Computed values

tetragonal ZrScAu₂ in P4mm
functional: revTPSS
remark: doubtful: it includes the strain energy of another functional's geometry
energy of mixing from ZrAu and ScAu in the P4/nmm structure: 33.56 meV/atom